DFT results

At the PBE+D3 level, an ultrathin sheet of Ga<sub>2</sub>In<sub>4</sub>S<sub>3</sub>Se<sub>3</sub> shows an electron affinity χ of 4.37 eV.

At the PBE level, a sheet of WSSe [R3m] (1 layer) (remark: doubtful) shows an IP of 5.76 eV.

According to PBE, Al<sub>2</sub>Ga<sub>4</sub>InN<sub>8</sub>Y [#8] (remark: doubtful) has a hole effective mass (harmonic mean over directions) of 1.924 m0.

According to PET-MAD-S 1.6 (machine-learned potential), O<sub>2</sub>PbSn(110) [#74] (7.9 Å film) has a surface formation energy of 0.51 J/m².

At the rev-vdW-DF2 level, ordered SnS<sub>0.5</sub>Se<sub>1.5</sub> [#6] shows a hole effective mass (harmonic mean over directions) of 0.585 m0.

At the WC level, PbSSeSn [#160] shows a B<sub>0</sub> of 58 GPa.

At the LDA level, TiSn2Se6 [C2/m] shows a computed E<sub>gap</sub> of 0.00 eV.

At the PBE+D3(BJ) level, nevskite (BiSe) shows a lattice parameter a of 4.213 Å and a unit cell dimension c of 22.65 Å. In experiments on it, a = 5.99 Å (298 K).